First-principles data

a 6-atom Pt cluster on Ru(0001), with a quarter layer of O in hcp hollows (2×2), lowest flat-lying form by r2SCAN+rVV10 (remark: the program warned about an electronic state; the slab's magnetism may be an artefact) => shortest Pt-Pt distance within the cluster 2.56 Å, shortest distance to a surface Ru atom 2.59 Å, net Bader charge on the cluster -1.08 e, net Hirshfeld spin moment on the cluster 0.0 μB, adhesion energy against the free cluster frozen in this shape (positive if bound) 15.81 eV
rutile-phase TiO2 containing 1 Al and 1 Sb in place of Ti atoms per 16 formula units, lowest arrangement found, stress-free, space group Fmm2, the ideal rutile cell's axes a ≤ b by LDA (remark: not checked against measurements; the cell is polar, so this may be a frozen ferroelectric's response; undoped rutile TiO2 comes out much too soft; includes local shifts around the defects) => ionic polarization from formal charges 1.3 μC/cm²
gas-phase electron-impact dissociative ionization MoCl4(NH2) + e⁻ → Cl⁺ + MoCl3(NH2) + 2e⁻ by r2SCAN-D4//ωB97X-D3(BJ) (remark: not checked against measurements) => thermochemical threshold energy at 0 K 15.77 eV
ZnH2 → ZnH + H (gas phase) by ωB97M-V//ωB97X-D3(BJ) (remark: not checked against measurements) => bond dissociation energy at 0 K 3.38 eV
electron-induced ion-pair dissociation of gaseous Ni(C2H4)(CO) into C2H4⁺ and Ni(CO)⁻ by CCSD(T)//ωB97X-D3(BJ) (remark: not checked against measurements; some of this molecule's thresholds have a large triples correction) => thermochemical threshold energy at 0 K 11.47 eV
palladium–lutetium neutral-atom pair in isolation, lowest electronic state found, head-on collision, vs. center-of-mass energy by scalar-relativistic Hartree-Fock (remark: not checked against measurements) => distance of closest approach (at 1 eV) 1.933 Å, distance of closest approach (at 3 eV) 1.821 Å, distance of closest approach (at 10 eV) 1.631 Å, distance of closest approach (at 30 eV) 1.417 Å, distance of closest approach (at 100 eV) 1.164 Å, distance of closest approach (at 300 eV) 0.940 Å
second intermediate in the aqueous cleavage of the Si-O bond of Si(OSiH3)2(CH3)-OSiH3 (a cluster model of a low-k organosilicate) by HF with HCl, 3 further explicit waters, etchant at 1 mol/L, its parts already together, associative path; at this point: adduct by B3LYP-D4/C-PCM => Si-O distance (bond to the leaving group) 2.038 Å, Si-F distance (new bond) 1.699 Å, angle between the new bond and the bond to the leaving group 175 degrees
amorphous SiO2 surface with 1.4 free OH/nm², etch step (*O)3Si(OH) + HF(g) → (*O)2SiF(OH) + *OH (HF breaking the Si-O back bond), initial coordination shell of the reacting Si: 4 O at 1.62, 1.63, 1.65 and 1.66 Å, scissile bond 1.66 Å, supercell area 1.45 nm² by transition-state theory on HSE06-D3(BJ)//r2SCAN+rVV10 with a ωB97M-V cluster correction (remark: r2SCAN+rVV10 missed its lab check on barriers; one patch of a glass that a learned potential made; one site of one small amorphous model; the surface is metastable, as it has a lower form) => log10 of the rate of crossing the barrier in s⁻¹ (from the gas at 1 Torr, per free site, 25 °C) -4.8, log10 of the rate of crossing the barrier in s⁻¹ (from the gas at 1 Torr, per free site, 250 °C) -1.7, log10 of the rate of crossing the barrier in s⁻¹ (from the gas at 1 Torr, per free site, 600 °C) 0.0, log10 of the rate constant of crossing the barrier in s⁻¹ (from the adsorbed state, 25 °C) -0.7, log10 of the rate constant of crossing the barrier in s⁻¹ (from the adsorbed state, 250 °C) 4.7, log10 of the rate constant of crossing the barrier in s⁻¹ (from the adsorbed state, 600 °C) 7.5
third transition state in the aqueous cleavage of the Ge-O bond of GeF3-OSiH3 (a cluster model of SiGe's oxide) by HF, 3 further explicit waters, etchant at 1 mol/L, associative path; at this point: H transfer by B3LYP-D4/C-PCM => Ge-O distance (bond to the leaving group) 1.914 Å, magnitude of the imaginary frequency 439 cm-1
clean (-111)-oriented monoclinic HfO2 surface, Hf atom (bonded to 3 N and 5 C, and to 2 O of the surface) of intact adsorbed HfCp(NMe2)3, surface concentration Γ = 0.76 nm⁻² by r2SCAN ΔSCF on r2SCAN+rVV10 geometries (remark: not checked against measurements; less sure for a transition metal in a compound) => core-level Hf 4f7/2 binding-energy shift (relative to Hf bonded to 3 N and 5 C in gaseous HfCp(NMe2)3) 0.73 eV, initial-state part of the Hf 4f7/2 shift (relative to Hf bonded to 3 N and 5 C in gaseous HfCp(NMe2)3) 1.74 eV, final-state (screening) part of the Hf 4f7/2 shift (relative to Hf bonded to 3 N and 5 C in gaseous HfCp(NMe2)3) -1.01 eV
amorphous-phase HfF4, reaction Hf* + 4 F* + 2 HBr(g) → Hf vacancy + HfF2Br2(g) + 2 HF(g) at a top Hf atom (originally bonded to 6 F), periodic surface cell, 1.39 nm² in area by RPBE//r2SCAN+rVV10 (remark: r2SCAN+rVV10 missed its lab check on which materials etch; one site of one small amorphous model) => overall reaction energy per atom removed 1.16 eV
hexagonal La2O3 (P-3m1), Hf on La's site by r²SCAN (remark: this charge state isn't settled) => Bader charge of the Hf atom (defect charge +1) 2.68 e, Bader charge of the Hf atom (defect charge -1) 1.82 e
rhodium vacancy on the (111) face of fcc rhodium, bulk-terminated surface by RPBE (remark: not checked against measurements) => formation energy (against the bulk) 1.11 eV
NH3-aided reaction of SiF3-N(SiH3)2 (SiN cluster model) with liquid water to break the Si-N bond, associative pathway, 3 additional explicit waters, etchant concentration 1 mol/L by ωB97M-V/C-PCM//B3LYP-D4 (remark: this method missed its lab check) => Gibbs energy of the reactant complex relative to the separated reactants (25 °C) 36.1 kJ/mol, Gibbs energy of the first intermediate relative to the separated reactants (adduct, 25 °C) 11.7 kJ/mol, Gibbs energy of the second intermediate relative to the separated reactants (adduct, 25 °C) -35.2 kJ/mol, Gibbs energy of the third transition state relative to the separated reactants (H transfer, 25 °C) 21.0 kJ/mol, Gibbs energy of the third intermediate relative to the separated reactants (adduct, 25 °C) 12.4 kJ/mol, Gibbs energy of the fourth transition state relative to the separated reactants (Si-N breaks and H transfer, 25 °C) 14.4 kJ/mol
amorphous InGaO_x (In/Ga = 3/1), In atom (neighbours O at 2.11, 2.13, 2.14, 2.18, 2.22 and 2.28 Å; nearest metal In at 3.16 Å; 2.71 Å from the defect) at interstitial H (charge +1; as a hydroxyl; nearest metals In at 2.4 Å, Ga at 2.7 Å, In at 2.7 Å, In at 2.8 Å and In at 2.9 Å) by HSE06 on r2SCAN geometries (remark: such values missed their lab check, which had only other elements; a learned potential made the glass) => quadrupole coupling C_Q of ¹¹⁵In 195 MHz, field-gradient asymmetry η 0.68
Hf0.5Zr0.5O2:Al (6.25 cat%) in the monoclinic P21/c phase with compensating V_O on 1.56% of sites, coherent with the (111) plane of the polar phase at +2% biaxial strain, in its own most stable orientation, one SQS supercell (Hf15Zr15Al2O63) by r2SCAN+rVV10 (remark: not checked against measurements) => energy relative to the polar Pca21 film 7.8 meV per formula unit
hexagonal titanium silicon carbide (P6_3/mmc), vacancy-mediated migration of Al, on the Si sublattice, in a pair with one Si vacancy by PBEsol on r2SCAN geometries (remark: the same calculation in r2SCAN missed its lab check; diffusion in real samples may be far faster) => activation energy of diffusion with equilibrium vacancies (against bulk Si) 3.55 eV
m-zirconia, diffusion of interstitial Ag, path: the lowest for long-range travel, charge +1 by PBEsol (remark: a rival form or path lies close; not checked against measurements) => lowest principal value of the saddle's elastic dipole less the ground state's orientation average (positive if it expands the crystal) 0.8 eV, middle principal value of the saddle's elastic dipole less the ground state's orientation average (positive if it expands the crystal) 9.3 eV, highest principal value of the saddle's elastic dipole less the ground state's orientation average (positive if it expands the crystal) 14.0 eV
β-silicon carbide, C-site Ta (Ta_C), off-centre Ta configuration with q = +1, phonon–electron scattering omitted by r2SCAN + T-matrix and Boltzmann transport (remark: this method missed its lab check on dopants that give free carriers; the defect's scattering is probably a little low; may not be converged in the phonon mesh) => lattice thermal conductivity at 300 K (1e17 defects/cm³) 498 W/(m K), lattice thermal conductivity at 300 K (1e18 defects/cm³) 459 W/(m K), lattice thermal conductivity at 300 K (1e19 defects/cm³) 326 W/(m K), lattice thermal conductivity at 300 K (1e20 defects/cm³) 130 W/(m K)
N on O's site with added H near the interface of amorphous SiO2 on amorphous InGaZnO4 (model 2), 1.5 Å into the amorphous InGaZnO4 from interface 1 by r²SCAN (remark: one site in one model; a metastable level in HSE06; the glass itself may hold the carrier; the passivant doesn't stay bonded at the defect; a nearby site is lower; a lower state of another sort isn't counted; includes a wider rearrangement of the stack; an unsure charge correction; its depth differs with its charge; the same calculation in HSE06 missed its lab check) => transition level above valence band of amorphous InGaZnO4 (+4/+3) 0.64 eV
bare RuAl(110), C atom (in C8H12Pt; bonded to H and 2 C, and to Ru of the surface; C-C 1.46 to 1.47 Å, C-surface Ru 2.16 Å) of reacted Pt(MeCp)Me3 (split into C8H12Pt (on Al and Ru), CH3 (on Al and Ru) and H (on Ru)), coverage 1.00 per nm² by r2SCAN on r2SCAN+rVV10 geometries (remark: other products may be lower) => Bader charge of C (ground state) -0.30 e, Bader charge of C (with the core hole, counting its charge) -1.15 e, adsorbate's gain of Bader electrons with the core hole (which overstates the charge transfer) 0.88
Bi(OtBu)3 adsorbed on hydroxylated α-Al2O3(0001), with 15.3 bridging OH per nm², intact molecule, surface coverage 0.73 nm^-2 by r2SCAN+rVV10 => shortest bond from adsorbate Bi to surface O 2.61 Å, shortest hydrogen bond (O-H···O, from the surface's H to the acceptor) 1.70 Å, largest change in Bi-O bond length on adsorption 0.092 Å
α-SnO (P4/nmm), interstitial Cu by HSE06 => distance from the Cu atom to its nearest neighbour, Sn (charge +1) 2.46 Å
Nb ad-cluster of 5 atoms on W(110), minimum-energy configuration found, non-reacted with the surface by RPBE (remark: the same calculation in r2SCAN+rVV10 missed its lab check) => binding energy per atom against isolated adatoms (positive if bound) 0.38 eV, energy to detach one atom as an isolated adatom 0.34 eV, energy per atom relative to the bulk metal 0.02 eV, binding energy per atom against free atoms (positive if bound) 6.37 eV, energy to split into adsorbed clusters of 3 and 2 atoms 0.59 eV